Calculated properties

## wurtzite-type GaN with indium substituted on 16.7% of the cation sites, (0001)-oriented film at -1% biaxial strain, single Ga<sub>40</sub>In<sub>8</sub>N<sub>48</sub> special quasirandom structure
r2SCAN+rVV10 results
mean Bader charge on Ga atoms: 1.67 e

## layered hexagonal (held flat) GaN with Zn on 8.33% of the cation sites and Sn on 8.33% of the cation sites, stress-free, one quasi-random Ga40Zn4Sn4N48 cell
r2SCAN+rVV10 results
mean Bader charge on Ga atoms: 1.70 e
mean Bader charge on Zn atoms: 1.14 e
mean Bader charge on Sn atoms: 2.16 e
mean Bader charge on N atoms: -1.69 e

## Mg+W co-substituted rocksalt GaN (cation-site fractions: 12.5% Mg, 4.17% W), zero pressure, one Ga<sub>40</sub>Mg<sub>6</sub>W<sub>2</sub>N<sub>48</sub> SQS
r2SCAN+rVV10 results
mean Bader charge on Ga atoms: 1.75 e
mean Bader charge on Mg atoms: 1.72 e
mean Bader charge on W atoms: 2.62 e
mean Bader charge on N atoms: -1.78 e

## sphalerite-type GaN with Ca and Ge occupying 4.17% and 4.17% of the cation sublattice, respectively, zero pressure, one Ga<sub>44</sub>Ca<sub>2</sub>Ge<sub>2</sub>N<sub>48</sub> SQS
r2SCAN+rVV10 results
mean Bader charge on Ga atoms: 1.65 e
mean Bader charge on Ge atoms: 2.05 e
mean Bader charge on Ca atoms: 1.42 e
mean Bader charge on N atoms: -1.66 e

## GaN:Ca (rock salt, 18.8 cation% Ca, 6.25% of N sites vacant for charge compensation), zero pressure, one Ga<sub>39</sub>Ca<sub>9</sub>N<sub>45</sub> SQS
r2SCAN+rVV10 results
mean Bader charge on Ga atoms: 1.62 e
mean Bader charge on Ca atoms: 1.46 e
mean Bader charge on N atoms: -1.70 e

## Ca-Nb co-doped wurtzite GaN with 25% Ca and 12.5% Nb on the cation sites, zero pressure, one Ga<sub>30</sub>Ca<sub>12</sub>Nb<sub>6</sub>N<sub>48</sub> SQS
r2SCAN+rVV10 results
mean Bader charge on Ga atoms: 1.62 e
mean Bader charge on Nb atoms: 2.33 e
mean Bader charge on Ca atoms: 1.45 e
mean Bader charge on N atoms: -1.66 e

## wurtzite-type GaN with chromium substituted on 25% of the cation sites, zero pressure, one Ga<sub>36</sub>Cr<sub>12</sub>N<sub>48</sub> SQS
r2SCAN+rVV10 results
mean Bader charge on Ga atoms: 1.66 e
mean Bader charge on Cr atoms: 1.55 e
mean Bader charge on N atoms: -1.63 e

## beryllium and titanium co-doped GaN, hexagonal BN-like polymorph with planarity enforced, 8.33% and 8.33% of cation sites respectively, zero pressure, one Ga<sub>40</sub>Be<sub>4</sub>Ti<sub>4</sub>N<sub>48</sub> SQS
r2SCAN+rVV10 results
mean Bader charge on Ga atoms: 1.70 e
mean Bader charge on Be atoms: 1.74 e
mean Bader charge on Ti atoms: 2.06 e
mean Bader charge on N atoms: -1.73 e

## magnesium and tungsten co-doped GaN, hexagonal BN-like polymorph with planarity enforced, 37.5% and 12.5% of cation sites respectively, zero pressure, one Ga<sub>24</sub>Mg<sub>18</sub>W<sub>6</sub>N<sub>48</sub> SQS
r2SCAN+rVV10 results
remark: an electronic state is unsure
mean Bader charge on Ga atoms: 1.67 e
mean Bader charge on Mg atoms: 1.71 e
mean Bader charge on W atoms: 2.51 e
mean Bader charge on N atoms: -1.79 e